OH-terminated amorphous Al₂O₃ (7.2 OH nm⁻²), reaction OH* + AcOH → OAc* + H2O (AcOH = acetic acid), 1.11 nm² supercell by rev-vdW-DF2//r2SCAN+rVV10 (remark: r2SCAN+rVV10 missed its lab check on barriers; one patch of a glass that a learned potential made; the slab has a lower form) -> ETS relative to the separated reactants -0.79 eV
a free-standing (10-10) film of 3 cation layers cut from wurtzite (P63mc) ZnO, bare by r2SCAN+rVV10 (remark: not checked against measurements) -> mean d(M–O_3c) at the surface 1.88 Å, mean Bader charge qB of μ_3-O at the surface -1.22 e, mean d(M–O_4c) at the surface 1.96 Å, mean Bader charge qB of μ_4-O at the surface -1.25 e
amorphous In-Ga-Zn oxide (In:Ga:Zn = 5:1:3), O atom (bonded to 1 In and 2 Ga; 2.90 Å from the defect) at an O vacancy holding one H (charge +1; as H on metal; the missing O was bonded to 2 In, 1 Ga and 1 Zn; nearest metals Ga at 2.0 Å, In at 2.3 Å, In at 2.5 Å, Zn at 2.5 Å and In at 3.4 Å) by r²SCAN (remark: such values missed their lab check; a learned potential made the glass) -> ¹⁷O quadrupolar coupling constant C_Q 5.50 MHz, electric-field-gradient (EFG) asymmetry η 0.57
O2 Si1 in P3₁21, No. 152, trigonal α-quartz lattice, stretched along [101̄0], other strains unconstrained by r²SCAN (remark: past the peak, where the crystal may have given way) -> lateral strain in the [1̄21̄0] direction at 45% elongation -2.7 %